## ordered W0.75Mo0.25Te0.75Se1.25 (space group Pm, monoclinic)
MACE-MPA-0 (machine-learned potential) results
remark: doubtful: it includes the strain energy of another functional's geometry
W3MoTe8–W3MoSe8 mixing energy (Pm endmembers as reference): 0.492 meV per atom